| Crystal | Space group | Case | Functional | Remark | Electron affinity [eV] | experimental value |
|---|---|---|---|---|---|---|
| ordered Sn<sub>0.5</sub>Ge<sub>0.5</sub>SSe | #8 | two-dimensional structure, 4 layers | HSE06+D3 | doubtful | 5.16 | - |
| Cs2SnZn2Te4 | C2/m | (010) surface, 4.5 Å film | r2SCAN | - | 2.71 | - |
| Cu2O3 | Fdd2 | (110) surface, 3.7 Å film | HSE06 | - | 6.21 | - |
| Cs<sub>2</sub>CaClI<sub>3</sub>(010) | #71 | 12.1 Å film | vdW-DF-C09 | - | 1.30 | - |
| ordered PbSnSe<sub>0.5</sub>Te<sub>1.5</sub>(10-10) | #166 | 6.4 Å film | HSE06 | - | 4.20 | - |
| B<sub>5</sub>PAs<sub>3</sub>Sb(11-20) | #160 | 3.4 Å film | HSE06 | - | 3.89 | - |
| MgSnGe2O6 | C2/c | (001) surface, 10.7 Å film | PBEsol | - | 3.50 | - |
| R-niobium(V) oxide(010) | - | 3.8 Å film | r²SCAN+D3(BJ) | - | 3.76 | Nb2O5 (phase not stated): electron affinity 4.25 eV |
| CdO | - | (110) film, about 11 Å thick, with Mg for the outermost Cd | PBEsol | - | 4.16 | - |
| NaCuC<sub>2</sub>(110) | #123 | 10.5 Å film | r2SCAN | - | 3.84 | - |
| hexagonal K3Bi | P63/mmc | (0001) surface, 21.7 Å film | HISS+SOC | - | 2.01 | - |
| Pb4SnSTe4 | Cm | (010) surface, 9.1 Å film | HSE03 | - | 3.70 | - |